B₂PaTc₃ (P6/mmm) by r2SCAN => formation energy -0.37 eV per atom
C₃Hf₂Nb (P3̄m1) by r2SCAN => net magnetic moment 0.00 μB per atom